2H delafossite AlAgO2, Fe_{Ag} center, 1 in 8 / PBEsol+U / total spin magnetic moment of the cell 3.042 μB / maximum atom-resolved spin moment 3.267 μB
Co4InSe8 (F-43m) / r²SCAN+rVV10 / density of states within about 0.4 eV of the Fermi energy 0.522 states/eV per atom
SrCa2Au (P4mm) / r2SCAN meta-GGA / ΔEf -0.41 eV per atom
RhNaRb2F6 (Fm-3m, #225), (110) slab, 9.0 Å film / HSE06 hybrid DFT / ionization potential 6.56 eV
Al16Ir7Ti6 (Fm-3m, #225), vanadium-on-Ti substitution, 1 in 6 / PET-MAD-S 1.6 (machine-learned potential) / energy of substitution 0.80 eV
CdMg2Se2Te (Cmc21, #36), (100) slab, 19.6 Å film / HSEsol / theoretical band gap 2.88 eV
WNi4 (I4/m) / HSE06 hybrid DFT / density of states within about 0.2 eV of the Fermi energy 0.521 states/eV per atom
Pt7In (Fm-3m), Ge substituting for In, 1 in 4 / r2SCAN meta-GGA / energy of substitution 0.71 eV
MoHfN2 (Pnma, #62), (100) slab, 8.1 Å film / HSE12s / density of states within about 0.2 eV of the Fermi energy 0.297 states/eV per atom
ScRbCs2F6 (Fm-3m, #225), (110) slab, 9.9 Å film / r2SCAN meta-GGA / electron affinity χ 1.21 eV
Ag3Rb2CsP2 (R-3m, #166) / DFT (PBEsol) (remark: doubtful) / hole conductivity effective mass (directional harmonic mean) 0.590 m_e
anti-CdI2-type Ti2O (P-3m1, #164), Pb_{Ti} center, 1 in 18 / DFT (PBEsol) / density of states within about 0.4 eV of the Fermi energy 0.459 states/eV per atom